{"formula": "MoTaS₂Se₂", "sg": "P6̄m2, #187", "case": "-0.8% biaxial strain parallel to (0001)", "xc": "r2SCAN+rVV10", "density of electronic states g(E) within roughly 0.2 eV on either side of the Fermi level [states/eV per atom]": 0.456}